Computed values

| Crystal | Symmetry | Functional | Remark | Average DOS within approximately ±0.2 eV of the Fermi level [states/eV per atom] |
|---|---|---|---|---|
| PbGeO₂Te | I4mm | PBE | doubtful: it relaxed to a cell whose proportions differ from the given one's by over 8% | 0.493 |